{"compound": "Zn4Pt4Ba3", "space_group": "I-43m, No. 217", "method": "r2SCAN meta-GGA", "E_form [eV per atom]": -0.70}
{"compound": "Ag2GeSe2S", "space_group": "Cmc21", "method": "r²SCAN+rVV10", "E_form [eV per atom]": -0.22}
{"compound": "MoLa2O6", "space_group": "I41/acd, No. 142", "method": "r²SCAN+U", "E_form [eV per atom]": -3.15}
{"compound": "GaZnAu", "space_group": "F-43m, No. 216", "method": "r2SCAN meta-GGA", "bulk elastic modulus [GPa]": 98}
{"compound": "Zr4InAl3C5Bi2", "space_group": "P-6m2, No. 187", "method": "r2SCAN meta-GGA", "D_calc [g/cm3]": 6.97, "cohesive energy per atom [eV per atom]": 5.81, "DOS(EF) [per eV per atom]": 0.25}
{"compound": "ScAlB2O6", "space_group": "R-3, No. 148", "method": "r2SCAN meta-GGA", "D_calc [g/cm3]": 3.53, "energy relative to competing phases [meV atom⁻¹]": 2, "cohesive energy per atom [eV per atom]": 6.82}
{"compound": "Zr3GaN3", "space_group": "Pbcm, No. 57", "method": "r2SCAN meta-GGA", "volume per atom [Å^3/atom]": 13.9}
{"compound": "AuPdY", "space_group": "I4mm, No. 107", "method": "r2SCAN meta-GGA", "E_form [eV per atom]": -0.89}
{"compound": "AlCd", "space_group": "P63/mmc, No. 194", "system": "face: (0 0 1)", "method": "a learned potential, on slabs that it relaxed and DFT didn't", "area-weighted surface energy of the Wulff shape (MLIP-relaxed slabs, no DFT relaxation) [J m-2]": 0.68, "surface area share of the dominant form in the equilibrium morphology (slabs relaxed by ML potential, not DFT) [%]": 40, "equilibrium crystal shape (ECS) flatness (slabs relaxed by ML potential, not DFT)": 1.65, "Wulff shape elongation (MLIP-relaxed slabs, no DFT relaxation)": 1, "sphericity of the equilibrium crystal shape from slabs relaxed with a machine-learning potential rather than DFT": 0.88, "area fraction of {001} facets in the Wulff shape (MLIP-relaxed slabs, no DFT relaxation) [%]": 40}
{"compound": "AlGaCu", "space_group": "R-3m, No. 166", "method": "r2SCAN meta-GGA", "bulk elastic modulus [GPa]": 101}
{"compound": "cubic Cu3N", "method": "r2SCAN meta-GGA", "E_form [eV per atom]": 0.24, "experimental value": "formation enthalpy 0.1928 eV/atom (298 K)"}
{"compound": "Ta2Cs3As4O12Cl", "space_group": "P-1, No. 2", "method": "HSE06 hybrid DFT", "calculated band gap Eg [eV]": 4.46}
{"compound": "rutile GeO2", "space_group": "P42/mnm, No. 136", "system": "point defect Mn_Ge", "method": "r²SCAN, against HSE06's band edges", "acceptor level above the VBM [eV]": 3.20, "depth of the deepest manganese defect level [eV]": 0.54}
{"compound": "MoPd25Sn6", "space_group": "Pm-3m", "system": "(111) surface, slab: large", "method": "r2SCAN meta-GGA", "r²SCAN ΔE_ads(H) [eV]": -0.68, "r²SCAN ΔE_ads(N) [eV]": -1.02, "r2SCAN-calculated ΔΔE_ads(H − N) [eV]": 0.34}
{"compound": "Al4As2Se3", "space_group": "Imm2, No. 44", "method": "r2SCAN meta-GGA", "E_form [eV per atom]": -0.83}
{"compound": "Al3CuO6", "space_group": "R3, No. 146", "system": "neutral point defect V_O", "method": "r2SCAN meta-GGA", "net magnetic moment of the vacancy supercell relative to the pristine supercell [μB]": -2}
{"compound": "Lu7InNb8O31", "space_group": "P1", "method": "r2SCAN meta-GGA", "E_form [eV per atom]": -3.26}
{"compound": "Hf3ZnN2", "space_group": "P63/mmc, No. 194", "system": "neutral point defect V_Zn", "method": "r2SCAN meta-GGA", "net magnetic moment of the vacancy supercell relative to the pristine supercell [μB]": 0.00}
{"compound": "Nb2AgF12", "space_group": "P-1, No. 2", "system": "(001)-oriented surface", "method": "r²SCAN+rVV10", "semilocal ionization energy [eV]": 9.28, "EA (semi-local DFT) [eV]": 7.94}
{"compound": "HgBa7Te7", "space_group": "P4/nmm, No. 129", "method": "r2SCAN meta-GGA", "calculated minimum vertical gap between the valence and conduction bands [eV]": 1.77}
{"compound": "Be3CdSe4", "space_group": "P21, No. 4", "system": "point defect As_Se", "method": "the study of a defect (r²SCAN+rVV10, against HSE06's band edges, with one trapped carrier's self-interaction removed)", "defect formation enthalpy at mid-gap EF under the growth conditions most favourable to the defect [eV]": 0.27}
{"compound": "MnLiP3O9", "space_group": "P212121, No. 19", "method": "r2SCAN meta-GGA", "remark": "the magnetic order is undecided", "maximum local moment m_max [μB]": 4.24, "saturation magnetization [T]": 0.00, "energy of the lowest non-ferromagnetic order relative to the ferromagnetic state [meV per magnetic atom]": 0.0}
{"compound": "B6AsP5", "space_group": "C2, No. 5", "method": "r2SCAN meta-GGA", "bulk elastic modulus [GPa]": 165}
{"compound": "V-phase AlSc2Si2", "system": "(301)-oriented surface", "method": "r2SCAN meta-GGA", "E_surf [J m-2]": 1.45}
{"compound": "MnMg4Te5", "space_group": "I-4, No. 82", "method": "HSE06 hybrid DFT", "calculated band gap Eg [eV]": 3.00}
{"compound": "AlNiTi", "space_group": "Imma, No. 74", "system": "(103)-oriented surface", "method": "r2SCAN meta-GGA", "work function Φ [eV]": 4.28}
{"compound": "Bi3SrBa6KTe3", "space_group": "R3, No. 146", "system": "(4-3-11)-oriented surface", "method": "r²SCAN+rVV10", "E_surf [J m-2]": 0.57}
{"compound": "AgSbTe2", "space_group": "P4/mmm, No. 123", "system": "neutral point defect V_Te", "method": "r²SCAN+rVV10", "net magnetic moment of the vacancy supercell relative to the pristine supercell [μB]": 0.00}
{"compound": "ordered Ga0.2Al0.8N", "space_group": "P21, No. 4", "system": "(10-3)-oriented surface", "method": "r²SCAN+rVV10", "E_surf [J m-2]": 2.50}
{"compound": "MgW2O6", "space_group": "Pmn21", "method": "r²SCAN+U", "volume per atom [Å^3/atom]": 11.6}
{"compound": "IrNb3B4", "space_group": "Pmmm, No. 47", "method": "DFT-LDA", "E_form [eV per atom]": -0.74}
{"compound": "IrZr", "space_group": "Pnma, No. 62", "method": "DFT (PBEsol)", "ρ(300 K) for 8 nm × 8 nm wire [micro-ohm cm]": 55.5}